DFT results

Lu2Si2O7 in C2/m, at 4.5 GPa by TM → effective mass of electrons 0.47 m0
Sn₅Ge₃O₈ in P4mm, tetragonal, +0.75% biaxial strain in the (001) plane by r2SCAN+rVV10 → effective mass of electrons 0.26 m0
BiGaIr₂Nb₂ in I4̄2d, tetragonal, on the lattice of Nb2Co2GaBi by HSE12s → effective mass of electrons 0.23 m0
FrCu3S2 in P-3m1 by vdW-DF2 (remark: doubtful: it relaxed to a cell whose proportions differ from the given one's by over 8%) → effective mass of electrons 0.60 m0
K2NiF4-type calcium orthosilicate, at 4 GPa by DFT (PBEsol) → effective mass of electrons 0.60 m0
Al₄InAs₄Sb in I4̄m2, tetragonal, +1.6% biaxial strain in the (001) plane by r2SCAN meta-GGA → effective mass of electrons 0.13 m0
Sc₄AsP₃S₈Se₈ in C2, monoclinic by HSE06 hybrid DFT → effective mass of electrons 1.11 m0
CH₇P₇O₄ in Pc, monoclinic, at 1.5 GPa by HSE06+D3(BJ) (remark: doubtful) → effective mass of electrons 2.26 m0
TaY₂N₃O in Immm, orthorhombic by HISS → effective mass of electrons 0.27 m0
C₂H₆Mg in P2₁/c, monoclinic, on the lattice of C2H6Zn by HSE06+D3(BJ) → effective mass of electrons 0.54 m0
CuNa₄I₅ in R3̄m, rhombohedral by r2SCAN meta-GGA → effective mass of electrons 0.62 m0
PbCs₂F₆ in Fm3̄m, cubic, on the lattice of Cs2SnF6 by DFT (PBEsol) → effective mass of electrons 1.06 m0
InSbF6 in C2/m, +3% uniaxial strain along [100], other dimensions held by r2SCAN meta-GGA (remark: doubtful) → effective mass of electrons 0.57 m0
Mg₂SrSb₂O₈ in R3̄, rhombohedral, +0.75% biaxial strain in the (0001) plane by HSE06 hybrid DFT → effective mass of electrons 0.39 m0
MgHfPb2O6 in F-43m by GAM → effective mass of electrons 0.36 m0
KSeO₄ in P1̄, triclinic, +0.75% uniaxial strain along [100] by DFT (PBEsol) → effective mass of electrons 1.40 m0
Pb₂BaTe₃ in P3̄m1, trigonal, +1% biaxial strain in the (0001) plane by rMS-RPBEl → effective mass of electrons 0.20 m0
MgCd₃Se₄ in R3m, rhombohedral by rVV10 → effective mass of electrons 0.07 m0
Na2SnBrI3 in I4mm, at 1.5 GPa by HSE06 hybrid DFT → effective mass of electrons 0.13 m0
Bi₂Te₃ (dibismuth tritelluride) in P2₁/m, monoclinic by r2SCAN+D4 → effective mass of electrons 0.14 m0 [measured: Bi2Te3 (tetradymite, R-3m): electron mass = 0.58 m_e (density-of-states)]
GaCa₂BaO₄F in I4/mcm, tetragonal by DFT (PBEsol) → effective mass of electrons 0.43 m0
ZrS₃ (zirconium trisulphide) in P2₁/m, monoclinic, -0.75% uniaxial strain along [001] by GFN1-xTB (tight binding) (remark: doubtful: it relaxed to a cell whose proportions differ from the given one's by over 8%) → effective mass of electrons 0.91 m0
InAuGeSe₄ in I4̄, tetragonal by DFT (PBEsol) → effective mass of electrons 0.05 m0
Ti₃Si₄C₇ in R3m, rhombohedral by r2SCAN meta-GGA (remark: doubtful) → effective mass of electrons 0.80 m0